Computed values

AgCuGa2Se4 in Amm2 by HSE06 => CBM effective mass 0.11 m_e